1. wurtzite GaN with As on 8.33% of the anion sites, stress-free, Ga48N44As4 cell, single domain: r2SCAN (remark: not checked against measurements) elastic tensor component C$_{11}$ 324 GPa, elastic tensor component C$_{12}$ 118 GPa, elastic tensor component C$_{13}$ 85 GPa, elastic tensor component C$_{33}$ 362 GPa, elastic tensor component C$_{44}$ 88 GPa
2. Pca2_1 ZrO$_{2}$ (111) slab in vacuum (5 cation layers), polar axis c, in-plane lattice relaxed, with areas as cut, with 1 × (OH⁻ added on the positive face and H⁺ added on the negative face) per 46 Å² cell: r2SCAN+rVV10 (remark: not checked against measurements) polar displacement at the film center normalized to the bulk value (along the bulk polar direction) 108 %, magnitude of the in-plane cation–anion polar displacement at the film center 0.248 Å, out-of-plane cation displacement relative to the anions at the slab centre (towards the positive face) 0.189 Å